Calculated properties

* CuSbSe [Pnma, orthorhombic]: DFT (PBEsol) modulus of rigidity (Hill average) 21.55 GPa, modulus of elasticity (Hill average) 57.74 GPa, isotropic Poisson ratio (VRH) 0.340, polycrystalline longitudinal elastic wave velocity vl 3.830 km s⁻¹, transverse wave speed cT in a polycrystalline solid 1.888 km s⁻¹, Debye temperature derived from elastic moduli 218.2 K
* ordered AgCuAl₂.₅In₁.₅ [Fmm2, orthorhombic]: PET-OMat-S (machine-learned potential) modulus of rigidity (Hill average) 22.85 GPa, modulus of elasticity (Hill average) 61.37 GPa, highest Γ-point phonon frequency of the simulation cell 266.1 cm^-1, mixing enthalpy with respect to P4/mmm AgCuIn₄ and P4/mmm AgCuAl₄ 60.02 meV/atom, isotropic Poisson ratio (VRH) 0.343, polycrystalline longitudinal elastic wave velocity vl 4.057 km s⁻¹
* ordered Cd₀.₇₅Zn₀.₂₅Te [P-4m2, tetragonal]: DFT (PBEsol) modulus of rigidity (Hill average) 16.08 GPa, modulus of elasticity (Hill average) 42.97 GPa, elastic constant C11 68.99 GPa, elastic constant C12 24.54 GPa, elastic constant C13 37.13 GPa
* AlAsIn₄N₂Sb₂ [Cm, monoclinic]: PET-OMat-S (machine-learned potential) modulus of rigidity (Hill average) 25.76 GPa, modulus of elasticity (Hill average) 67.69 GPa, highest Γ-point phonon frequency of the simulation cell 633.9 cm^-1, isotropic Poisson ratio (VRH) 0.314, polycrystalline longitudinal elastic wave velocity vl 4.048 km s⁻¹, transverse wave speed cT in a polycrystalline solid 2.109 km s⁻¹
* Ta2WMo [P4/mmm]: PET-OMAD-S (machine-learned potential) modulus of rigidity (Hill average) 56.95 GPa, modulus of elasticity (Hill average) 157.5 GPa, elastic constant C11 312.7 GPa, elastic constant C12 179.6 GPa, elastic constant C13 179.0 GPa, elastic constant C33 316.0 GPa
* Sn4AsI2Br3 [C2/m]: PET-OMat-S (machine-learned potential) modulus of rigidity (Hill average) 8.64 GPa, modulus of elasticity (Hill average) 21.66 GPa, highest Γ-point phonon frequency of the simulation cell 153.3 cm^-1, mixing enthalpy with respect to C2/m Sn₄AsI₅ and C2/m Sn₄AsBr₅ 2.950 meV/atom, isotropic Poisson ratio (VRH) 0.253, polycrystalline longitudinal elastic wave velocity vl 2.342 km s⁻¹
* CaTaNO2 [P4mm]: SevenNet-0+D3(BJ) (machine-learned potential) (remark: doubtful: it relaxed to a cell whose proportions differ from the given one's by over 8%) modulus of rigidity (Hill average) 58.06 GPa, modulus of elasticity (Hill average) 154.3 GPa, elastic constant C11 324.9 GPa, elastic constant C12 74.34 GPa, elastic constant C13 112.4 GPa, elastic constant C33 162.5 GPa
* Bi₂HgInP₂ [Pm, monoclinic]: PET-OMat-S (machine-learned potential) modulus of rigidity (Hill average) 10.25 GPa, modulus of elasticity (Hill average) 27.67 GPa, isotropic Poisson ratio (VRH) 0.350, polycrystalline longitudinal elastic wave velocity vl 2.324 km s⁻¹, transverse wave speed cT in a polycrystalline solid 1.117 km s⁻¹, Debye temperature derived from elastic moduli 125.0 K